DFT results

Formula & Case & Theory & Remark & Formation energy (against HI(g), SiH4(g) and H2(g)) [eV] \\
\hline
SiHI₂(ads) on NbSi₂(101̄2) with Si termination and a precoverage of 13.7 Si/nm² & 1.53 nm² cell & optB88-vdW//rev-vdW-DF2 & the same calculation in rev-vdW-DF2 missed its lab check on clean surfaces; the layer has a lower arrangement that the search missed & -2.57 \\